Computed values

We ran HSE06 on a nearest-neighbor C_Ge–V_Ge pair in Ge (at the measured lattice, charge -3, spin 1/2, about Cs symmetry, nucleus: Ge with 4 Ge at 2.44 to 2.48 Å, 3.55 Å from the atom with the most spin) (remark: the isotropic part lacks core polarization) and found that its principal ⁷³Ge hyperfine value (smallest in size) is -10.7 MHz, its principal ⁷³Ge hyperfine value (middle in size) is -10.9 MHz and its principal ⁷³Ge hyperfine value (largest in size) is -18.5 MHz.
When outdiffusion of hydrogen at the TaSi2(10-12) surface with Si termination (1.0 H nm⁻², initial state: lowest-energy site 2.15–4.3 Å deep, final state: lowest-energy site ≤ 2.15 Å deep) is calculated with BEEF-vdW on rescaled rev-vdW-DF2 geometries (remark: not checked against measurements; not the effective barrier, as the route passes a lower minimum that would trap the atom), the energy of the saddle point relative to the starting site (without zero-point energy) is 0.37 eV.
When a nearest-neighbor Ca_Ga–Fe_Ga pair in GaN (charge 0, spin 2, about Cs symmetry, nucleus: Ga with 4 N at 1.93 to 1.98 Å, 3.13 Å from the atom with the most spin, mean of 2 alike) is calculated with r²SCAN on HSE06 geometries, the quadrupole coupling eQVzz/h of ⁶⁹Ga is 13.0 MHz and the net spin on the atom (in its Voronoi cell) is 0.006 electrons.
When a Si atom (in CH3Cl2Si; bonded to C and 2 Cl, and to Ti of the surface) of reacted SiMeCl3 (split into CH3Cl2Si (on Ti) and Cl (on Ti)) on bare TiN(100) (coverage 0.86 per nm²) is calculated with PBEsol ΔSCF on r²SCAN+rVV10 geometries (remark: not checked against measurements; other products may be lower), the core-level Si 2p3/2 binding-energy shift (relative to Si bonded to C and 3 Cl in gaseous SiMeCl3, after adding the adsorbate-free surface's work function) is -4.93 eV.
We ran PBEsol ΔSCF on r²SCAN+rVV10 geometries on a surface Si atom (bonded to Cl and Ge, and to 2 O of the adsorbate; 1.4 Å below the adsorbate-free surface's top heavy atom) beside reacted O2 (split into 2 × O (on Si)) on Si0.5Ge0.5(100)-(2×1), with one Cl on each dimer atom (coverage 0.82 per nm²) (remark: one random arrangement of the alloy; other products may be lower) and found that its core-level Si 2p3/2 binding energy (from the vacuum level of the adsorbate-free surface, calibrated to one measured line) is 107.40 eV and its core-level Si 2p3/2 binding-energy shift (relative to the substrate's own line) is 2.04 eV.
We ran r²SCAN on P on Si's site next to a vacancy of C in 4H-SiC (P63mc) (4H polytype, charge +2, C3v symmetry, local vibrational mode: the only one, mostly of atoms other than the defect's P, in a phonon gap) and found that its share of the mode's kinetic energy (on a C 1.82 Å from the defect's P, the highest in share of 3 such) is 0.19, its share of the mode's kinetic energy (on a C 1.82 Å from the defect's P, the 2nd highest in share of 3 such) is 0.16, its share of the mode's kinetic energy (on a nearby C) is 0.13 and its share of the mode's kinetic energy (on a C 1.82 Å from the defect's P, the 3rd highest in share of 3 such) is 0.06.
We ran r²SCAN ΔSCF on r²SCAN+rVV10 geometries on a C atom (bonded to 3 C and Pt) of intact adsorbed Pt(MeCp)Me3 on hydroxyl-covered monoclinic ZrO2(-111) with a bridging OH density of 4.5 × 10¹⁴ cm⁻² (θ = 0.75 nm⁻²) (remark: its lab check passed, but had no case like this) and found that its core-level C 1s binding energy (from the vacuum level of the adsorbate-free surface, calibrated to one measured line) is 289.76 eV.
When an O vacancy with added H near the interface of amorphous ZrO2 on amorphous Al2O3 (0.1 Å into the amorphous Al2O3 from interface 1) is calculated with TASK (remark: one site in one model; the same calculation in HSE06 missed its lab check), the transition level above valence band of amorphous ZrO2 (0/-1) is 4.41 eV.
We ran HSE06 on r²SCAN geometries on a Zn atom (bonded to 4 O; 3.83 Å from the defect) at an O vacancy (charge +2; the missing O was bonded to 2 In and 1 Zn; nearest metals In at 2.4 Å, In at 2.4 Å, Zn at 2.7 Å, Zn at 3.0 Å and Zn at 3.4 Å) in amorphous indium-zinc oxide (1:3 In:Zn) (remark: such values missed their lab check; a learned potential made the glass) and found that its quadrupole coupling C_Q of ⁶⁷Zn is -33.8 MHz.
We ran r²SCAN on HSE06 geometries on a nearest-neighbor Hf_Al–Y_Al pair in AlN (charge -1, spin 1, about Cs symmetry, nucleus: Al with 4 N at 1.86 to 1.93 Å, 3.05 Å from the atom with the most spin) and found that its quadrupole coupling eQVzz/h of ²⁷Al is -3.04 MHz and its net spin on the atom (in its Voronoi cell) is 0.014 electrons.
When the etch step (*O)3SiF + HF(g) + NH3(g) → (*O)2SiF2 + *OH + NH3(g) (HF breaking the Si-O back bond, with NH3 as the proton's relay) on amorphous SiO2 with 1.4 free OH per nm² (at the Si that starts bonded to F at 1.58, O at 1.63, O at 1.63 and O at 1.65 Å, whose 1.65 Å bond breaks, 1.45 nm² cell) is calculated with r²SCAN+rVV10 (remark: one patch of a glass that a learned potential made; one site of one small amorphous model; the saddle covers only a later part of the step; the surface is metastable, as it has a lower form), the zero-point correction to the activation barrier (from the start of the path) is -0.04 eV and the zero-point correction to the transition-state energy (relative to the separated reactants) is 0.22 eV.
We ran LC-ωPBE-D3(BJ)/SMD//B3LYP-D4 on neutral Si–N bond hydrolysis in Si(OH)3–N(CH3)SiH3 (SiCN cluster model) in water (associative pathway in pure water, 3 extra explicit H2O) (remark: this method missed its lab check) and found that its Gibbs energy of the reactant complex relative to the separated reactants (25 °C) is 14.2 kJ/mol, its Gibbs energy of the intermediate relative to the separated reactants (adduct, 25 °C) is 77.6 kJ/mol, its Gibbs energy of the second transition state relative to the separated reactants (Si-N breaks and 3 H transfers, 25 °C) is 81.3 kJ/mol and its Gibbs energy of the product complex relative to the separated reactants (25 °C) is -20.2 kJ/mol.
When a nearest-neighbor La_Hf–N_O pair in HfZrO4 (Pc, no. 7) (polar orthorhombic polymorph, (001) planes occupied alternately by hafnium and zirconium, defect of net charge 0 at the oxygen position 2.12 to 2.24 Å from 2 Hf and 2.15 to 2.26 Å from 2 Zr) is calculated with r²SCAN (remark: such values missed their lab check), the initial-state O 1s binding-energy shift from the perfect crystal (one atom 2.3 Å from the defect's centre) is 0.02 eV, the initial-state O 1s binding-energy shift from the perfect crystal (one atom 2.4 Å from the defect's centre) is -0.19 eV, the initial-state O 1s binding-energy shift from the perfect crystal (one atom 2.7 Å from the defect's centre, the 3rd highest in value of 3 sorts there) is -0.18 eV, the initial-state O 1s binding-energy shift from the perfect crystal (one atom 2.7 Å from the defect's centre, the 2nd highest in value of 3 sorts there) is 0.27 eV, the initial-state O 1s binding-energy shift from the perfect crystal (one atom 2.7 Å from the defect's centre, the highest in value of 3 sorts there) is 2.13 eV and the initial-state O 1s binding-energy shift from the perfect crystal (one atom 3.0 Å from the defect's centre) is -0.30 eV.
We ran HISS on P_i in GaP (spin magnetic moments of 1 and 0 μB in charge states 0 and -1, respectively) (remark: such barriers missed their lab check, and real ones can be far lower) and found that its Marcus capture barrier (hole capture at charge -1) is 0.88 eV.
We ran r²SCAN ΔSCF on an O atom (neighbours Ga at 1.84 Å (which has 4 O), Zn at 1.87 Å (4 O), In at 2.12 Å (5 O); 3.0 Å from the defect) at interstitial H (charge -1; as H on metal; nearest metals In at 1.8 Å, In at 2.8 Å, Zn at 2.9 Å, Ga at 3.2 Å and In at 3.2 Å) in amorphous In-Ga-Zn oxide (In:Ga:Zn = 10:1:1) (remark: not checked against measurements; a learned potential made the glass; usually not the lowest form at this charge; includes a lasting rearrangement of the glass; without the cell's charged background, about 0.2 eV higher per unit of positive charge) and found that its core-level O 1s binding-energy shift (relative to its element's mean in the defect-free film) is 0.01 eV.
When the aqueous cleavage of the Si-O bond of Si(SiH3)3-OH (a cluster model of silicon) by F⁻ (3 further explicit waters, etchant at 1 mol/L, associative path) is calculated with ωB97M-V/SMD//B3LYP-D4 (remark: this method missed its lab check), the Gibbs energy of the product complex relative to the separated reactants (25 °C) is 82.9 kJ/mol.
When 2H-stacked MoTe2 (P63/mmc) in which titanium substitutes for 4.17% of the molybdenum atoms (impurity density 5.4×10²⁰ cm⁻³) (bulk, supercell with neutral dopants, fixed undoped r2SCAN+rVV10 lattice, Wyckoff site symmetry mm2, spin-orbit coupling omitted) is calculated with r²SCAN on r²SCAN+rVV10 geometries (remark: not checked against measurements; another form is close in energy, and other methods may prefer it; its carriers are neither clearly free nor bound), the shift of the conduction band edge on doping (aligned at the host's cores) is 0.032 eV, the spectral weight kept by the conduction band edge is 94 %, the share of the conduction band edge on Ti is 1.4 % and the spin splitting of the conduction band edge (minority minus majority) is 0.060 eV.
We ran LAK on r²SCAN geometries on an O atom (neighbours In at 2.12 Å (which has 5 O), In at 2.13 Å (5 O), In at 2.16 Å (4 O); 2.64 Å from the defect) at interstitial H (charge -1; as H on metal; nearest metals In at 1.9 Å, In at 2.0 Å, In at 2.8 Å, In at 3.0 Å and In at 3.3 Å) in In2O3 in the amorphous phase (remark: such values missed their lab check; a learned potential made the glass; usually not the lowest form at this charge) and found that its quadrupole coupling C_Q of ¹⁷O is 3.97 MHz and its field-gradient asymmetry η is 0.82.
We ran optB88-vdW//rev-vdW-DF2 on the reaction MoHCp(CO)3* → MoH(CO)3* + (Cp)* on Mo(110) precovered with 11.4 O per nm² (1.75 nm² cell) (remark: the same calculation in rev-vdW-DF2 missed its lab check on clean surfaces' barriers; a bond is so stretched that an adsorbate may be little more than its pieces; it may split as it lands; the layer has a lower arrangement that the search missed; the barrier may be far too high, as the path may not begin at the reactant's lowest pose; the layer rearranges into a higher form than its reference, and a lower one may exist; DFT didn't follow the whole path) and found that its activation barrier from the adsorbed reactant is 4.08 eV.
We ran HISS on a silicon vacancy with 2 added hydrogen atoms near the interface of HfO2 on silicon(001) (at a depth of 3.1 Å in Si, measured from interface 1 between its upper (001) face and HfO2) (remark: one site in one model; a metastable level in HSE06; the same calculation in HSE06 missed its lab check) and found that its transition level above valence band of Si (+1/0) is 0.09 eV.
We ran BEEF-vdW + harmonic transition-state theory on rescaled rev-vdW-DF2 geometries and vibrations on C diffusion into the Si-terminated MnP-type RhSi(011) surface (b < a < c, C coverage 1.3 nm⁻², from the lowest-energy adsorption site to the lowest-energy site at depth ≤ 2.15 Å) (remark: not checked against measurements; a lower route may have been missed) and found that its log10 of the rate constant in s⁻¹ (200 °C) is -3.2, its log10 of the rate constant in s⁻¹ (300 °C) is -0.4 and its log10 of the rate constant in s⁻¹ (400 °C) is 1.6.
We ran r²SCAN+rVV10 on one Ar guest atom on free-standing monolayer 1H-MoSe2 in which one Se of the top face is swapped for O (remark: r2SCAN+rVV10 missed its lab check on the few such cases measured) and found that its adsorption energy (in its physisorption well on the upper side, negative if bound) is -0.160 eV and its adsorption energy (in its physisorption well on the way out below, negative if bound) is -0.089 eV.
When interstitial H near the interface of amorphous La2O3 on amorphous SiO2 (1.8 Å into the amorphous La2O3 from interface 2, bonded to 1 O at charge +1, bonded to 3 La at charge -1) is calculated with HSE06 (remark: one site in one model; includes a wider rearrangement of the stack; not converged with the cell's size; this method missed its lab check), the transition level above valence band of amorphous La2O3 (+1/-1) is 2.95 eV, the transition level below conduction band of amorphous La2O3 (+1/-1) is 1.78 eV, the transition level above valence band of amorphous SiO2 (+1/-1) is 5.08 eV and the transition level below conduction band of amorphous SiO2 (+1/-1) is 2.39 eV.
When the aqueous cleavage of the Si-O bond of Si(CH(CH3)2)(OH)2-OSiH3 (a cluster model of a low-k film or a silane's monolayer) by water (helped by H3PO4) (3 added explicit waters, c(etchant) = 1 mol/L, along the associative path) is calculated with ωB97M-V/C-PCM//B3LYP-D4 (remark: this method missed its lab check), the Gibbs energy of the product complex relative to the separated reactants (25 °C) is 36.1 kJ/mol.